[r²SCAN] AlPd2Zr (P4/mmm, tetragonal): 4d-projected electron count per Pd site in the occupied bands = 9.3, Pd 4d-band center vs. EF (occupied states) = -3.89 eV, 4d-projected electron count per Zr site in the occupied bands = 3.0, Zr 4d-band center vs. EF (occupied states) = -2.04 eV, 3p-projected electron count per Al site in the occupied bands = 2.2, Al 3p-band center vs. EF (occupied states) = -4.11 eV
[r2SCAN+U] Rb3PuV2O8 (P-3m1): E_hull = 9 meV atom⁻¹, calculated density = 4.79 g/cm³
[r2SCAN+rVV10] Au3Sn2Bi2 (C2/m): Drude plasma frequency = 5.75 eV, root-mean-square Fermi velocity = 9.06 ×10⁵ m/s, figure of merit ρ0λ = 14.5 ×10⁻¹⁶ Ω m², lowest free-carrier plasma energy = 4.48 eV, largest principal value of ωp = 6.70 eV, ρλ product along the best axis = 11.4 ×10⁻¹⁶ Ω m²
[r²SCAN] Ti3Ni2Ga3 (P-62m): spectral position of the reflectivity minimum = 400 nm, R at the reflectance dip = 46 %
[r²SCAN] Ru4SbZr3 (R-3m, rhombohedral): principal EFG component Vzz at the Sb site = -0.41 ×10²¹ V/m², electric field gradient asymmetry η at the antimony nucleus = 0.00, size of the Sb NMR quadrupolar coupling CQ = 5.39 MHz, highest pure quadrupole resonance frequency of antimony = 1.62 MHz
[r²SCAN] C3Cr4Ta2Zn3 (C2/c, monoclinic): Cr–C nearest-neighbor distance = 1.96 Å, Ta–C nearest-neighbor distance = 2.16 Å, dNN(Zn–Zn) = 2.57 Å
[r²SCAN] InMgSr2 (P4/mmm, tetragonal): mean net atomic charge of Sr from Bader analysis = 1.21 e, mean net atomic charge of Mg from Bader analysis = -0.73 e, mean net atomic charge of In from Bader analysis = -1.70 e
[r²SCAN] Ni3RhS6 (R3): principal EFG component Vzz at the Rh site = 0.31 ×10²¹ V/m², electric field gradient asymmetry η at the rhodium nucleus = 0.00